Calculated properties

CaMoSbO6 [C2/c] by r2SCAN+U (remark: without LO-TO splitting) -> highest phonon wavenumber at q = 0 (without LO–TO splitting) 710 cm^-1
tetragonal Be4 Cd1 Te5 [#119] by r2SCAN+rVV10 and r2SCAN -> Raman shift Δν̃ of the most intense peak 438 cm^-1, area % of the strongest Raman peak 23, scattering efficiency of the strongest Raman line 370 ×10⁻⁹ per cm per sr, Raman scattering efficiency integrated over the whole spectrum 1600 ×10⁻⁹ per cm per sr, mean ε∞ 7.10